a-InGaZnO4 (cooling rate 270 K/ps), Ga atom (bonded to 5 O; to 4 O without the defect; 3.85 Å from the defect) at an O vacancy (charge +2; the missing O was bonded to 2 In and 2 Zn; nearest metals Zn at 1.6 Å, Zn at 1.9 Å, In at 2.5 Å, In at 2.6 Å and Ga at 3.0 Å) | HSE06 on r2SCAN geometries (remark: such values missed their lab check; a learned potential made the glass; includes a lasting rearrangement of the glass) | ⁷¹Ga C_Q: -27.3 MHz